DFT results

We ran r2SCAN+D3(BJ)-ATM on a neutral missing aluminum atom (next to 4 Cu and 4 Rh) in Rh3CuAl4 (space group Pmmm, No. 47) (32-atom cell) and found that its density of states within about 0.4 eV of the Fermi level is 0.377 states/eV per atom.
We ran DFT-PBEsol on Mg3Y2CuAu (space group Amm2, No. 38) and found that its density of states within about 0.4 eV of the Fermi level is 0.641 states/eV per atom, its highest zone-centre vibration of the computed cell is 235.6 cm⁻¹ and its energy of mixing from Mg3Y2Cu2 and Mg3Y2Au2 in the Cmmm structure is -2.726 meV/atom.
When Zr substituting for Ca (next to 6 Ga and 2 Ni) in Ca3NiGa3 (space group P-1) (1 in 12) is calculated with DFT (r2SCAN), the density of states within about 0.4 eV of the Fermi level is 0.598 states/eV per atom.
We ran hybrid DFT (HSE06) on BaBiSb (space group C2/c, No. 15) and found that its density of states within about 0.4 eV of the Fermi level is 0.437 states/eV per atom.
When Ag substituting for Pd (4-fold site) in MgLa2Pd3As4 (space group C222) (1 in 9) is calculated with DFT-PBEsol, the density of states within about 0.4 eV of the Fermi level is 0.317 states/eV per atom.
We ran DFT-PBEsol on Y8Ni (space group P-62m) and found that its density of states within about 0.4 eV of the Fermi level is 1.230 states/eV per atom, its shear modulus (Hill average) is 25.99 GPa, its Young's modulus (Hill average) is 65.89 GPa, its elastic constant C11 is 75.27 GPa, its elastic constant C12 is 31.72 GPa and its elastic constant C13 is 31.90 GPa.
We ran DFT (r2SCAN) on a neutral missing cobalt atom in Fe4Co4Ni5 (space group I4/m, No. 87) (26-atom cell) and found that its density of states within about 0.4 eV of the Fermi level is 0.648 states/eV per atom, its spin polarisation near the Fermi level is -59.33 %, its net spin moment of the cell is 43.52 μB and its largest spin moment on one atom is 3.132 μB.
When Sc4Pd2CuGa (space group R-3m, No. 166) is calculated with HISS, the density of states within about 0.4 eV of the Fermi level is 0.456 states/eV per atom.
When a neutral In-on-Zn antisite in Ag3Zn3In (space group P63/m) (28-atom cell) is calculated with SG4, the density of states within about 0.4 eV of the Fermi level is 0.231 states/eV per atom.
We ran r2SCAN+D3(BJ) on Zr3SeTe5 (space group P3m1) and found that its density of states within about 0.4 eV of the Fermi level is 0.218 states/eV per atom.
When indium incorporated on the palladium sublattice in Zr2Pd2Cu2GaAl (space group P-4m2, No. 115) (12.5% In) is calculated with DFT-PBEsol, the density of states within about 0.4 eV of the Fermi level is 0.319 states/eV per atom.
When a neutral Sc-on-In antisite (9-fold site) in Sc3Pd2In4 (space group P-6) (27-atom cell) is calculated with DFT-PBEsol, the density of states within about 0.4 eV of the Fermi level is 0.606 states/eV per atom.
When Mg2Cd2S3Te (space group Cmmm, No. 65) is calculated with DFT (r2SCAN), the density of states within about 0.4 eV of the Fermi level is 0.072 states/eV per atom.
When Pt9CuZn2 (space group P4/mmm) is calculated with r2SCAN+SOC, the density of states within about 0.4 eV of the Fermi level is 0.744 states/eV per atom.
When Pd3Nb6S17Br (space group Cm) is calculated with optB88-vdW, the density of states within about 0.4 eV of the Fermi level is 0.186 states/eV per atom.
When zinc incorporated on the nickel sublattice (site 1 of 3) in Fe3Co4Ni5 (space group P2/m, No. 10) (1 in 10) is calculated with DFT (r2SCAN), the density of states within about 0.4 eV of the Fermi level is 0.626 states/eV per atom, the spin polarisation near the Fermi level is -55.84 %, the net spin moment of the cell is 37.14 μB and the largest spin moment on one atom is 3.058 μB.